Simulation summary

[r2SCAN meta-GGA] orthorhombic WMnGa2O8 (Cmmm), neutral H_i, 24-atom cell, chemical potentials of the pure elements: formation energy = -0.72 eV
[vdW-DF] trigonal Zn5HgMg2S8 (P3m1), neutral Va_Zn (site 3 of 5), 64-atom cell, chemical potentials of the pure elements (remark: doubtful: it includes the strain energy of another functional's geometry): formation energy = 4.08 eV
[GGA-PBEsol] rhombohedral LaNa3Cl6 (R-3), neutral Va_Na (site 1 of 2), 30-atom cell, chemical potentials of the pure elements: formation energy = 5.15 eV
[r2SCAN+D3(BJ)] trigonal Bi4InSe7 (P-3m1), neutral Va_Se (site 2 of 4), 36-atom cell, chemical potentials of the pure elements: formation energy = 1.29 eV
[HSE06 hybrid DFT] hexagonal Cu2Pt3La (P6/mmm), neutral La_Cu, 36-atom cell, chemical potentials of the pure elements (remark: doubtful: it includes the strain energy of another functional's geometry): formation energy = 0.65 eV
[GGA-PBEsol] RhPt2B (Pmmn), neutral Pt-on-Rh antisite, 32-atom cell, from the pure elements: formation energy = 0.06 eV
[HSE06 hybrid DFT] CdZn2Se2Te (Cm), neutral Zn vacancy (site 3 of 4), 36-atom cell, from the pure elements (remark: doubtful: it includes the strain energy of another functional's geometry): formation energy = 4.02 eV
[N12] trigonal Al2WV3C2 (P3m1), neutral Va_W, 32-atom cell, chemical potentials of the pure elements (remark: doubtful: it includes the strain energy of another functional's geometry): formation energy = 2.67 eV